First-principles data

Within DFT-LDA, cubic TaTe₂ in Pa3̄, #205 (remark: doubtful: it includes the strain energy of another functional's geometry) is found to have an energy of formation of 0.05 eV/atom.
Cs2AlGaS4 in C2 (+2.4% biaxial strain in the (001) plane, other dimensions held) was studied in rev-vdW-DF2 (remark: doubtful), where its hole mass (harmonic mean over directions) equals 2.656 m_e.